According to DFT (r2SCAN), Rb3TlF6 in I4/mmm has a gap slope with pressure of -88.3 meV/GPa, a calculated gap slope with log volume of 1.99 eV, a calculated least direct gap slope with log volume of -1.07 eV and a hydrostatic bulk modulus of 22.5 GPa.
According to r2SCAN+U, FeAlO(PO4) in P21/c has a gap slope with pressure of -5.7 meV/GPa, a calculated gap slope with log volume of 0.51 eV, a calculated least direct gap slope with log volume of 0.50 eV, a log moment slope with log volume of 0.03 and a hydrostatic bulk modulus of 90.1 GPa.
At the DFT (r2SCAN) level, orthorhombic SrPdO2 in #63 shows a gap slope with pressure of -59.5 meV/GPa, a calculated gap slope with log volume of 4.25 eV, a calculated least direct gap slope with log volume of 3.51 eV and a hydrostatic bulk modulus of 71.5 GPa.
At the r2SCAN+rVV10 level, monoclinic C8H12CdN6O4S2 in #14 shows a gap slope with pressure of -56.5 meV/GPa, a calculated gap slope with log volume of 1.14 eV, a calculated least direct gap slope with log volume of 1.14 eV and a hydrostatic bulk modulus of 20.2 GPa.